compound	system	functional	remark	result
MgAl2O4 in non-crystalline form	one N2 molecule, at one cell's bottleneck, in a ring of 3 Al, 2 Mg and 5 O atoms, centred 1.63 Å from the nearest atom of the undisturbed glass, closest contact N to O 2.28 Å	rev-vdW-DF2 on r2SCAN+rVV10 geometries	not checked against measurements; a learned potential made the glass; bonds of the glass change; a lower path may be missing; the gas is partly an ion, which semilocal DFT favours	barrier to diffusion (highest point of the easiest path through the glass, relative to the lowest site) 3.02 eV
GeS2 in non-crystalline form	one CO2 molecule	PBE0-D3(BJ) on r2SCAN+rVV10 geometries	not checked against measurements; a learned potential made the glass; in some cells a structure isn't fully relaxed, or the barrier is only a lower bound for its path	barrier to diffusion (highest point of the easiest path through the glass, relative to the lowest site, median over 5 cells) 0.65 eV
La2Si2O7 in non-crystalline form	one Ne atom, at one cell's bottleneck, in a ring of 3 La, 1 Si and 4 O atoms, centred 1.3 Å from the nearest atom of the undisturbed glass, closest contact Ne to O 2.42 Å	r2SCAN on r2SCAN+rVV10 geometries	not checked against measurements; a learned potential made the glass; bonds of the glass change; a structure isn't fully relaxed	barrier to diffusion (highest point of the easiest path through the glass, relative to the lowest site) 1.57 eV
HfAl2O5 in non-crystalline form	one Ar atom	rev-vdW-DF2 on r2SCAN+rVV10 geometries	not checked against measurements; a learned potential made the glass; in some cells counted from a lower form of the glass, or the top is approximate, as no saddle converged, or one of the path's saddles is unconfirmed, so the barrier may be too low, or a lower path may be missing	barrier to diffusion (highest point of the easiest path through the glass, relative to the lowest site, median over 5 cells) 3.71 eV